First-principles data

## 1T-Gd2CBr2
HSE06+D3 results
magnetic moment: 2.80 μB/atom

## Li2FeO3 [Cc, no. 9]
PBE+U results
magnetic moment: 0.00 μB/atom

## cesium hafnium iodide [Fm-3m, no. 225]
r2SCAN+rVV10 results
theoretical band gap: 2.41 eV

## Rb2LiLu(BO3)2 [P-3m1, no. 164]
HSE06 results
magnetic moment: 0.00 μB/atom

## BaFe2PdO5 [Pmma, no. 51], transition: Néel
r2SCAN linear response, Monte Carlo results
Néel temperature by linear response: 445 K

## KZnNiF7 [Imma, no. 74]
r2SCAN results
volume: 13.8 Å³/atom

## GdWRu2 [Fm-3m, no. 225]
r2SCAN results
shear modulus: 36 GPa
Young's modulus: 103 GPa

## Sm3Zn11 [Immm]
PBE results
density: 7.49 g/cm³
energy above competing phases: -6 meV/atom
states at Fermi level: 0.50 per eV per atom

## aragonite-type europium borate
the free ion's multiplets results
free f ion's effective moment at 300 K: 3.1 μB

## La2HgCd2As4 [P3m1]
r2SCAN results
density: 6.79 g/cm³
energy above competing phases: 10 meV/atom
cohesive energy: 3.33 eV/atom
states at Fermi level: 0.04 per eV per atom

## ArCr2CBr2 [P-3m1, no. 164]
r2SCAN+rVV10 results
volume: 18.7 Å³/atom

## MgZrSi [P4/nmm, no. 129]
r2SCAN results
magnetic moment: 0.00 μB/atom

## CrThS3 [P21/m, no. 11]
r2SCAN results
density: 6.05 g/cm³
energy above competing phases: 26 meV/atom
cohesive energy: 5.39 eV/atom

## alpha-silver orthovanadate
r2SCAN+rVV10 results
shear modulus: 15 GPa
Young's modulus: 41 GPa

## RaTcI6 [R-3m, no. 166]
r2SCAN+rVV10 results
largest atomic moment: 2.28 μB
magnetisation: 0.00 T
lead of parallel spins over the best other order: -18 meV per magnetic atom

## LuCo5Pt4 [I4/mmm, no. 139]
r2SCAN results
remark: the magnetic order is undecided
largest atomic moment: 2.12 μB
magnetisation: 0.88 T
size of the spin polarisation at Fermi level: 61 %
lead of parallel spins over the best other order: 1.1 meV per magnetic atom

## Ba3MgTi2O8 [P-3m1, no. 164]
r2SCANh results
magnetic moment: 0.00 μB/atom

## epsilon-iron oxyhydroxide [Pmn21, no. 31]
r2SCAN+U results
formation energy: -1.48 eV/atom
observed: FeO(OH) (phase not stated): formation enthalpy -1.4137 eV/atom (298 K)

## KBaMg3As3 [P3m1, no. 156]
HSE06 results
theoretical least direct gap: 1.10 eV

## Y(SeO3)F [P21/m]
HSE06 results
magnetic moment: 0.00 μB/atom

## CrTcCl6 [R-3, no. 148]
r2SCAN+rVV10 results
formation energy: -1.21 eV/atom

## Sc2Fe2C3 [C2/m, no. 12]
r2SCAN results
theoretical band gap: 0.00 eV

## TiW2C3 [P63/mmc, no. 194]
r2SCAN results
volume: 10.3 Å³/atom

## CrVMoO6 [Pmn21]
r2SCAN+U results
density: 5.26 g/cm³
energy above competing phases: 3 meV/atom